Simulation summary

InGaTeSe [Ima2] (+2% [100] uniaxial strain) was studied in PBEsol, where its ΔE vs. the undeformed cell equals 2.162 meV atom⁻¹ and its applied uniaxial stress (σ > 0 for tension) equals 1.314 GPa.
In₅P₂As₂Sb [Imm2] (biaxial ε∥ = +1.5%, (001) plane) was studied in PBE, where its ΔE vs. the undeformed cell equals 2.767 meV atom⁻¹ and its ⟨σ∥⟩ (tension positive) equals 0.997 GPa.
A sheet of TaMoSe4 (+1% uniaxial strain in its plane, at right angles to a shortest lattice vector) was studied in PET-OMat-S (machine-learned potential), where its ΔE vs. the undeformed cell equals 0.579 meV atom⁻¹ and its in-plane uniaxial stress (+ tensile, − compressive) equals 0.557 N/m.
Within GFN1-xTB (tight binding), SnGeSi₆ [R3m] (biaxial ε∥ = +2.4%, (0001) plane) is found to have a ΔE vs. the undeformed cell of 12.42 meV atom⁻¹ and a ⟨σ∥⟩ (tension positive) of 3.505 GPa.
KIr4O8 [I4/m] (+2% uniaxial strain along [001]) was studied in MACE-MPA-0 (machine-learned potential), where its ΔE vs. the undeformed cell equals 3.215 meV atom⁻¹ and its applied uniaxial stress (σ > 0 for tension) equals 4.226 GPa.
Within PET-OMat-S (machine-learned potential), ZrTi₇N₄ [Cm] (biaxial ε∥ = -1%, (001) plane) is found to have a ΔE vs. the undeformed cell of 1.300 meV atom⁻¹ and a ⟨σ∥⟩ (tension positive) of -2.998 GPa.
Within MACE-MPA-0 (machine-learned potential), SiSn [C2/c] (biaxial ε∥ = -1%, (001) plane) is found to have a ΔE vs. the undeformed cell of 1.296 meV atom⁻¹ and a ⟨σ∥⟩ (tension positive) of -0.769 GPa.
Within PBEsol, a sheet of AlTaSe₂Te₂ (uniaxial Δa/a0 = +3%, with a the shortest lattice vector) (remark: doubtful) is found to have a ΔE vs. the undeformed cell of 3.323 meV atom⁻¹.